Within r²SCAN+rVV10, Bi3CuPd3Mg2 in P3m1 is found to have an energy of formation of -0.30 eV per atom.
AgPdSb in F-43m was studied in r²SCAN+rVV10, where its net moment equals 0.00 μB per atom.
Within PBE0, Nb4ReOs3 in Im-3m is found to have a calculated band gap of 0.00 eV.
CaSrSi in P4/nmm was studied in HSE06, where its calculated least direct gap equals 0.94 eV.
Within r2SCAN, Al2La3Ge2 in Immm is found to have a largest atomic moment of 0.20 μB, a magnetisation of 0.00 T, a size of the spin polarisation at Fermi level of 0.0 % and a lead of parallel spins over the best other order of -5 meV per magnetic atom.
ZrPbO3 in Amm2 was studied in r2SCAN, where its energy of formation equals -2.70 eV per atom.
Within r2SCAN, Hf2Zn in I4/mmm is found to have an energy of formation of -0.20 eV per atom.
WScC2 in P63/mmc was studied in isotropic Eliashberg theory in PBEsol, where its superconducting temperature by isotropic Eliashberg theory equals 34.1 K.
Al27Pd26 in Pm-3m was studied in r2SCAN, where its density equals 7.63 g/cm³, its energy above competing phases equals 34 meV/atom, its cohesive energy equals 4.72 eV/atom and its states at Fermi level equals 0.27 per eV per atom.
Within HSE06, Ga2GeS4 in P2 is found to have a calculated band gap of 1.66 eV.
Within r²SCAN+rVV10, K4ZnSb2 in R-3m is found to have a net moment of 0.00 μB per atom.
In8Ba in P4/mmm was studied in r2SCAN, where its volume equals 28.9 Å³ per atom.
Within vdW-DF-cx, rock-salt KBr is found to have a net moment of 0.00 μB per atom.
BiSbF6 in R3 was studied in r²SCAN+rVV10, where its density equals 6.19 g/cm³, its energy above competing phases equals 65 meV/atom and its cohesive energy equals 3.86 eV/atom.
Al3ScO3N2 in P63/mmc (temperature: 300, grain: 20) was studied in Boltzmann equation in r²SCAN, where its mean lattice thermal conductivity at 300 K by the Boltzmann equation in r2SCAN equals 28.95 W/(m K), its lattice thermal conductivity in its worst direction at 300 K by the Boltzmann equation in r2SCAN equals 25.48 W/(m K), its ratio of the best direction's lattice thermal conductivity to the worst's at 300 K by the Boltzmann equation in r2SCAN equals 1.20, its mean width of the phonons, as a share of their frequency, at 300 K by the Boltzmann equation in r2SCAN equals 1.3 %, its share of the lattice thermal conductivity that is tunnelling between modes at 300 K by the Boltzmann equation in r2SCAN equals 2 % and its lattice thermal conductivity in r2SCAN at 300 K in grains of 20 nm equals 9.8 W/(m K).
Within r2SCAN, Pt5MgP in P4/mmm is found to have a volume of 15.2 Å³ per atom.